Computed values

Within DFT-r2SCAN, Cu2ScSi2Y (Imm2) is found to have a formation enthalpy of -0.68 eV atom⁻¹.

Within DFT-PBEsol, K2NaI2Br (Immm) is found to have a formation enthalpy of -1.62 eV atom⁻¹.

Ta3Ti3Ge2Si (P-62m) was studied in PET-OMat-S (machine-learned potential), where its formation enthalpy equals -0.55 eV atom⁻¹.

AlInMgSe4 (Imma) was studied in DFT-HSE06, where its formation enthalpy equals -0.96 eV atom⁻¹.

Within DFT-HSE06, BiCsLi2 (Pmmn) is found to have a formation enthalpy of -0.58 eV atom⁻¹.

Pb2SSnTe2 (P3m1) was studied in PET-OMat-S (machine-learned potential), where its formation enthalpy equals -0.40 eV atom⁻¹.

GaB3N2P2 (Imm2) was studied in rev-vdW-DF2, where its formation enthalpy equals -0.10 eV atom⁻¹.

Ga2RuV5 (P-4m2) was studied in DFT-HSE06, where its formation enthalpy equals -0.40 eV atom⁻¹.